* Nb2VNi (space group Ama2): r2SCAN bulk modulus 195 GPa